L12 NbCo3 (Pm-3m) (-3% biaxial strain in the (001) plane) was studied in SCAN, where its electronic density of states near the Fermi level (within about 0.2 eV) equals 0.726 states/eV per atom and its avg. Fermi velocity vF equals 2.974 10⁵ m/s.

Within AM05, an atomically thin sheet of HfPtTe8Zr2 is found to have an electronic density of states near the Fermi level (within about 0.2 eV) of 0.360 states/eV per atom.

Bi2O6RuV (P4/mmm) (P = 4 GPa) was studied in DFT (PBEsol), where its electronic density of states near the Fermi level (within about 0.2 eV) equals 0.616 states/eV per atom, its spin polarisation near the Fermi level equals 54.06 % and its largest local spin magnetic moment μ_spin equals 0.975 μB.

Mo7W (P2/m) ((100) biaxial strain, ε = -1.2%) was studied in DFT-LDA, where its electronic density of states near the Fermi level (within about 0.2 eV) equals 0.637 states/eV per atom and its average in-plane stress (tensile positive) equals -5.255 GPa.

Within DFT (PBEsol), WNi (P4/mmm) (-3.6% biaxial strain in the (001) plane) (remark: doubtful: the average over energy may be far from the value at the Fermi level itself, and can even change the other way) is found to have an electronic density of states near the Fermi level (within about 0.2 eV) of 1.024 states/eV per atom.

Within DFT-LDA, MnN2Na4S (P4/mmm) (P = 6 GPa) is found to have an electronic density of states near the Fermi level (within about 0.2 eV) of 0.211 states/eV per atom.

NiRu3Y2 (R-3m) ((11-20) biaxial strain, ε = +1%) was studied in DFT (PBEsol), where its electronic density of states near the Fermi level (within about 0.2 eV) equals 0.743 states/eV per atom, its elastic strain energy equals 2.072 meV per atom and its average in-plane stress (tensile positive) equals 2.024 GPa.

Within DFT (PBEsol), TiMo2 (Fmmm) (-1% uniaxial strain along [010]) is found to have an electronic density of states near the Fermi level (within about 0.2 eV) of 1.054 states/eV per atom and an avg. Fermi velocity vF of 4.560 10⁵ m/s.

LiMg (P4/mmm) was studied in r2SCAN meta-GGA, where its electronic density of states near the Fermi level (within about 0.2 eV) equals 0.385 states/eV per atom, its avg. Fermi velocity vF equals 9.834 10⁵ m/s, its Voigt–Reuss–Hill shear modulus equals 17.72 GPa, its modulus of elasticity (Hill average) equals 43.39 GPa, its elastic constant C44 equals 31.07 GPa and its VRH Poisson's ratio equals 0.225.

As2In4NP (R3m) was studied in LAK, where its electronic density of states near the Fermi level (within about 0.2 eV) equals 0.069 states/eV per atom.

Within DFT (PBE), TeMoO6 (P4/mmm) (remark: doubtful) is found to have an electronic density of states near the Fermi level (within about 0.2 eV) of 0.118 states/eV per atom.

Within revPBE, Hg2La (P6/mmm) is found to have an electronic density of states near the Fermi level (within about 0.2 eV) of 0.763 states/eV per atom and an avg. Fermi velocity vF of 5.074 10⁵ m/s.